formula  case  theory  remark  average bond length of 2-fold coordinated O at the positive polar surface [Å]  mean Bader partial charge on oxygen atoms bridging 2 cations at the face toward which the polarization points [e]
free-standing ZrO$_2$ slab (parent phase: polar orthorhombic Pca21, orientation: (011), cation layers: 8)  polar c axis, 38 Å² surface cell with 3 H$_2$O adsorbed per face and 1 H⁺ moved from the P+ face to the P− face  r²SCAN+rVV10  not checked against measurements  2.01  -1.28